DFT results

With r²SCAN, we obtain for the calcium nickel germanide Ca7Ni4Ge13 (P4/m, no. 83) an average net Bader charge per Ca atom of 1.35 e, an average net Bader charge per Ni atom of -0.44 e and an average net Bader charge per Ge atom of -0.59 e.

Calculations on the samarium indium sulfide Sm3InS6 (Pnnm, no. 58) with r²SCAN yield an average net Bader charge per Sm atom of 1.95 e, an average net Bader charge per In atom of 1.44 e and an average net Bader charge per S atom of -1.22 e.